First-principles data

## H-decorated V_P near the In-terminated interface of Al2O3 on InP(001), 2.0 Å into the InP from interface 1, the upper cation-terminated (001) face of InP against Al2O3
HSE06 results
remark: one site in one model; a metastable level; includes a wider rearrangement of the stack; this method missed its lab check
defect transition level (+1/0) above EV of InP: 0.04 eV